Simulation summary

[r2SCAN] InHfRu2 in Fm-3m, No. 225: interband ε2 (3 eV) = 17, interband ε2 (5 eV) = 16
[r2SCAN] Ga6Ru5Mg in Immm, No. 71: interband ε2 (0.5 eV) = 20, interband ε2 (0.75 eV) = 29, interband ε2 (1 eV) = 26, interband ε2 (1.25 eV) = 25, interband ε2 (1.5 eV) = 29, interband ε2 (2 eV) = 19
[r2SCAN] CaNi2Zn10 in Fmmm: interband ε2 (0.5 eV) = 139, interband ε2 (0.75 eV) = 77, interband ε2 (1 eV) = 42, interband ε2 (1.25 eV) = 26, interband ε2 (1.5 eV) = 20, interband ε2 (2 eV) = 21
[r2SCAN] C14 Laves phase V2Ta: interband ε2 (0.5 eV) = 64, interband ε2 (0.75 eV) = 55, interband ε2 (1 eV) = 49, interband ε2 (1.25 eV) = 42, interband ε2 (1.5 eV) = 40, interband ε2 (2 eV) = 38
[r2SCAN] Sn4Ni2Ca3 in C2/m, No. 12: interband ε2 (0.5 eV) = 34, interband ε2 (0.75 eV) = 26, interband ε2 (1 eV) = 21, interband ε2 (1.25 eV) = 19, interband ε2 (1.5 eV) = 18, interband ε2 (2 eV) = 17
[r2SCAN] Ag12La in I4/mmm, No. 139: interband ε2 (0.5 eV) = 133, interband ε2 (0.75 eV) = 96, interband ε2 (1 eV) = 55, interband ε2 (1.25 eV) = 30, interband ε2 (1.5 eV) = 18, interband ε2 (2 eV) = 11
[r2SCAN] ordered Sr0.5Ca0.5Cu2 in Immm, No. 71: interband ε2 (3 eV) = 8.0, interband ε2 (5 eV) = 3.2
[r2SCAN] Ga4Pt2MgY in Amm2, No. 38: interband ε2 (3 eV) = 13, interband ε2 (5 eV) = 7.6
[r2SCAN] Ga5Mg2 in C2/m, No. 12: interband ε2 (3 eV) = 7.7, interband ε2 (5 eV) = 1.5
[r2SCAN] BaZn3Sn3 in R-3m: interband ε2 (3 eV) = 23, interband ε2 (5 eV) = 4.5
[r2SCAN] Sc8Sb3PTe4 in R-3m, No. 166: interband ε2 (0.5 eV) = 11, interband ε2 (0.75 eV) = 9.0, interband ε2 (1 eV) = 8.0, interband ε2 (1.25 eV) = 10, interband ε2 (1.5 eV) = 10, interband ε2 (2 eV) = 9.5
[r2SCAN] SnPd5Li2 in I4/mmm, No. 139: interband ε2 (3 eV) = 11, interband ε2 (5 eV) = 5.5
[r²SCAN+rVV10] Hf3Te4 in P63/m, No. 176: interband ε2 (3 eV) = 7.6, interband ε2 (5 eV) = 9.4
[r2SCAN] Al12Pd7Ba2 in P-6, No. 174: interband ε2 (3 eV) = 15, interband ε2 (5 eV) = 5.9
[r2SCAN] Cu3IrCa2Ge4 in P-4m2, No. 115: interband ε2 (3 eV) = 8.2, interband ε2 (5 eV) = 8.1
[r2SCAN] Au3IrLa2Ge4 in P4mm, No. 99: interband ε2 (3 eV) = 11, interband ε2 (5 eV) = 8.3
[r2SCAN] FeMn2TaC in P4/mmm, No. 123: interband ε2 (3 eV) = 26, interband ε2 (5 eV) = 11
[r2SCAN] PtFe2W in I-4m2, No. 119: interband ε2 (3 eV) = 30, interband ε2 (5 eV) = 9.0
[r2SCAN] Nb12Zn3Al in Pmmm: interband ε2 (0.5 eV) = 164, interband ε2 (0.75 eV) = 66, interband ε2 (1 eV) = 30, interband ε2 (1.25 eV) = 32, interband ε2 (1.5 eV) = 36, interband ε2 (2 eV) = 25
[r2SCAN] Au3Cu4 in I4/mmm, No. 139: interband ε2 (3 eV) = 6.4, interband ε2 (5 eV) = 5.0
[r2SCAN] Ir3CoY2Si4 in P-4m2, No. 115: interband ε2 (0.5 eV) = 55, interband ε2 (0.75 eV) = 44, interband ε2 (1 eV) = 42, interband ε2 (1.25 eV) = 27, interband ε2 (1.5 eV) = 26, interband ε2 (2 eV) = 17
[r2SCAN] GaMg3La4 in P4/mmm, No. 123: interband ε2 (3 eV) = 11, interband ε2 (5 eV) = 4.6
[r2SCAN] Al2V3TiC2 in P3m1, No. 156: interband ε2 (3 eV) = 17, interband ε2 (5 eV) = 15
[r2SCAN] Pt4TiSc3 in I4/mmm, No. 139: interband ε2 (3 eV) = 4.3, interband ε2 (5 eV) = 16
[r2SCAN] CaLaRh2Ga4 in Amm2: interband ε2 (3 eV) = 13, interband ε2 (5 eV) = 6.4
[r2SCAN] CuLaCaSi3 in Fmmm, No. 69: interband ε2 (0.5 eV) = 18, interband ε2 (0.75 eV) = 18, interband ε2 (1 eV) = 15, interband ε2 (1.25 eV) = 14, interband ε2 (1.5 eV) = 17, interband ε2 (2 eV) = 17
[r2SCAN] Sr4AgAuN2 in Amm2: interband ε2 (0.5 eV) = 13, interband ε2 (0.75 eV) = 2.7, interband ε2 (1 eV) = 3.8, interband ε2 (1.25 eV) = 9.0, interband ε2 (1.5 eV) = 16, interband ε2 (2 eV) = 14
[r²SCAN+rVV10] PdCo3Se8 in C2/m, No. 12: interband ε2 (0.5 eV) = 35, interband ε2 (0.75 eV) = 27, interband ε2 (1 eV) = 30, interband ε2 (1.25 eV) = 24, interband ε2 (1.5 eV) = 20, interband ε2 (2 eV) = 18
[r2SCAN] AgRhLa2 in R-3m, No. 166: interband ε2 (0.5 eV) = 69, interband ε2 (0.75 eV) = 34, interband ε2 (1 eV) = 28, interband ε2 (1.25 eV) = 27, interband ε2 (1.5 eV) = 21, interband ε2 (2 eV) = 16
[r2SCAN] quadruple perovskite Ru4Cu3LaO12: interband ε2 (3 eV) = 5.0, interband ε2 (5 eV) = 5.5
[r2SCAN] AlNbRu2 in P4/mmm, No. 123: interband ε2 (0.5 eV) = 13, interband ε2 (0.75 eV) = 13, interband ε2 (1 eV) = 13, interband ε2 (1.25 eV) = 15, interband ε2 (1.5 eV) = 24, interband ε2 (2 eV) = 29
[r2SCAN] Al2GaCu5 in I4/mmm, No. 139: interband ε2 (3 eV) = 16, interband ε2 (5 eV) = 6.4